Calculated properties

LDA (VWN) predicts that the (1 1 0) surface plane of Ta<sub>2</sub>MnRu in P4/mmm (6.5 Å film) has an electronic density of states near the Fermi level (within about 0.2 eV) of 0.841 states/eV per atom and a maximum atom-resolved spin moment of 0.000 Bohr magnetons.